First-principles data

Formula & Symmetry & System & Method & Remark & Result & observed \\
\hline
rhombohedral BiLi$_{6}$KO$_{6}$ & R$\bar{3}$m & +1.5% axial strain along [1$\bar{1}$00] at fixed cross-section & GGA-PBEsol & - & harmonic average of the effective mass of holes over crystal directions 1.722 m₀ & - \\
monoclinic PbGeSi$_{2}$O$_{8}$ & C2/m & - & SevenNet-0 (machine-learned potential) & without LO-TO splitting & highest phonon wavenumber at q = 0 (without LO–TO splitting) 834 cm⁻¹ & - \\
Sr2ZrPbS6 & P-3m1 & at 4.5 GPa & GGA-PBEsol & - & V/N 22.0 Å3/atom & - \\
half-Heusler ZnLiP & - & lattice parameters set to LiZnAs values & GW (G₀W₀@PBE) & - & calculated minimum vertical band gap 1.954 eV & - \\
trigonal Y$_{3}$Si$_{2}$Br & P$\bar{3}$m1 & - & PET-OMAD-S (machine-learned potential) & - & ΔE$_{f}$ -0.98 eV per atom & - \\
wurtzite CdS & P6$_{3}$mc & - & PBE+D3(BJ) & - & lowest zone-centre optic mode frequency (negative when imaginary) 37.33 cm⁻¹ & - \\
rhombohedral graphite (C) & - & C2/m starting geometry & optB88-vdW & - & B$_{0}$ 156 GPa & C (cubic, Fd-3m): bulk modulus = 442 GPa (298 K) \\
tetragonal Ni$_{3}$Pt$_{3}$Fe$_{2}$ & P$\bar{4}$m2 & - & GGA-PBE & - & magnetic moment per atom 1.19 Bohr magnetons per atom & - \\
orthorhombic FeLi$_{2}$O$_{3}$ & Cmc2$_{1}$ & - & GGA-PBEsol & - & lattice parameter a 8.997 Å; b 5.599 Å; c 5.027 Å; density 3.088 g/cm^3; mean distance to the closest neighbouring atom 1.810 Å & - \\
PtFeCo3Ni3 & P4mm & -1% biaxial strain in the (001) plane & PET-OMat-S (machine-learned potential) & - & V/N 11.5 Å3/atom & - \\
tetragonal Pb$_{2}$Cs$_{2}$Cl$_{3}$Br$_{3}$ & P$\bar{4}$m2 & +1% biaxial strain parallel to (001) & GGA-PBEsol & - & CBM effective mass 0.23 m₀ & - \\
tetragonal TaTiGaO$_{6}$ & P4$_{2}$nm & at p = 5 GPa & GGA-PBE & - & CBM effective mass 1.02 m₀ & - \\
gamma-WO$_{3}$ & - & uniaxial [010] strain of -1% & PET-MAD-S 1.6 (machine-learned potential) & - & strain energy 0.461 meV atom⁻¹; longitudinal stress in uniaxial tension (+) or compression (−) -1.266 GPa & - \\
L10 AgAu & P4/mmm & uniaxial [100] strain of +3% & MACE-MPA-0 (machine-learned potential) & - & lowest zone-centre optic mode frequency (negative when imaginary) 89.15 cm⁻¹ & - \\
CdZnCl4 & I-4 & - & AM05+U & - & calculated minimum vertical band gap 3.781 eV & - \\
tetragonal LiOH & P4/nmm & uniaxial [110] strain of -2.4% & PBE0@PBE & - & calculated E$_{gap}$ 6.94 eV & - \\